crystal	space group	system	method	result	measured
HfLi2O3	C2/m	-	LDA	a-axis lattice constant 9.338 Å; unit-cell edge length b 4.131 Å; cell parameter along the c axis 3.159 Å; D_calc 6.551 g/cm^3; nearest-neighbor distance averaged over all atoms 1.943 Å; conventional unit-cell parameter β 90.28 deg	HfLi2O3 (Cc): density = 6.54 g/cm³ (directly measured, not X-ray density)
CdHg2Te4Zn	Pmm2	In_Cd defect, 1 in every 4 substituted	PBE	a-axis lattice constant 4.612 Å; unit-cell edge length b 9.255 Å; cell parameter along the c axis 6.572 Å; average distance from the dopant site to its 4 nearest neighbors 2.888 Å; change in average atomic volume 0.811 %	-
anatase (O2Ti)	-	-	r2SCAN	a-axis lattice constant 3.786 Å; cell parameter along the c axis 9.591 Å	a = 3.78, c = 9.49 Å (anatase)
W4SeTe7	Cm	I substituting for Te (site 6 of 7), 1 in 14	r2SCAN+rVV10	a-axis lattice constant 29.14 Å; unit-cell edge length b 3.504 Å; cell parameter along the c axis 6.065 Å; average distance from the dopant site to its 3 nearest neighbors 2.758 Å; change in average atomic volume 0.587 %	-
ordered In0.8Ga0.2As	R3m	Te_As defect (site 3 of 5), 1 in every 20 substituted	PBEsol	a-axis lattice constant 4.282 Å; cell parameter along the c axis 52.26 Å; average distance from the dopant site to its 4 nearest neighbors 2.810 Å; change in average atomic volume 1.875 %	-
AsIRh	P3m1	-	PBE+D3(BJ)	a-axis lattice constant 3.777 Å; D_calc 7.614 g/cm^3; nearest-neighbor distance averaged over all atoms 2.556 Å; mean interlayer spacing ⟨d⟩ 5.380 Å	-
CIn2Te	R3m	As_C defect, 1 in every 7 substituted	PBE	a-axis lattice constant 4.093 Å; average distance from the dopant site to its 4 nearest neighbors 2.747 Å; change in average atomic volume 4.435 %	-
HfN8Si5	Pm	Bi_Si defect (site 5 of 5), 1 in every 15 substituted	PBE	a-axis lattice constant 8.031 Å; unit-cell edge length b 3.063 Å; cell parameter along the c axis 7.864 Å; average distance from the dopant site to its 4 nearest neighbors 2.153 Å; change in average atomic volume 3.495 %	-
Tl3TaSe4	I-43m	-	PBE	a-axis lattice constant 8.067 Å; D_calc 7.021 g/cm^3; nearest-neighbor distance averaged over all atoms 2.747 Å; average distance from Ta to its 4 nearest neighbors 2.418 Å	-
AlGaN4Sc2	P4/mmm	-	PBE	a-axis lattice constant 3.091 Å; cell parameter along the c axis 8.804 Å	-
ordered Sn0.5Si0.5O2	-	(010) thin film, ~10 Å thick ({110} of the parent tetragonal lattice)	PBE	a-axis lattice constant 2.976 Å; unit-cell edge length b 6.326 Å; nearest-neighbor distance averaged over all atoms 1.863 Å; thickness excluding van der Waals radii 8.846 Å	-
HfN6TiZr4	Cm	O_N defect (site 3 of 6), 1 in every 18 substituted	r2SCAN	a-axis lattice constant 12.15 Å; unit-cell edge length b 3.141 Å; cell parameter along the c axis 7.689 Å; average distance from the dopant site to its 6 nearest neighbors 2.322 Å; change in average atomic volume 0.079 %	-
ordered Si0.5Ge0.375Sn0.125	P3m1	-	PBEsol	a-axis lattice constant 3.974 Å; cell parameter along the c axis 13.23 Å	-
Se2Sn	I-42d	Cl_Se defect, 1 in every 20 substituted	PBE	a-axis lattice constant 6.342 Å; cell parameter along the c axis 10.55 Å; average distance from the dopant site to its 2 nearest neighbors 2.727 Å; change in average atomic volume 2.169 %	-
CoNiSi4	R-3m	Pt substituting for Co, 1 in 4	PBE	a-axis lattice constant 3.854 Å; cell parameter along the c axis 18.88 Å; average distance from the dopant site to its 8 nearest neighbors 2.459 Å; change in average atomic volume 3.837 %	-
O6SnSr2Zr	P4/m	-	PBEsol	a-axis lattice constant 5.710 Å; cell parameter along the c axis 4.157 Å; D_calc 5.896 g/cm^3; nearest-neighbor distance averaged over all atoms 2.173 Å; average distance from Zr to its 6 nearest neighbors 2.075 Å	-